HSE06 hybrid DFT gives the v_{N}-H_{i} complex in w-aluminum nitride a metastable transition level above valence band (+1/0) of 2.91 eV and a metastable transition level below conduction band (+1/0) of 2.69 eV.

HSE06 hybrid DFT gives Zr on Pr's site in PrOBr in P4/nmm (remark: 4f levels left out) a transition level above valence band (+1/0) of 4.04 eV, a transition level below conduction band (+1/0) of 1.49 eV, a transition level above valence band (0/-1) of 5.46 eV and a transition level below conduction band (0/-1) of 0.07 eV.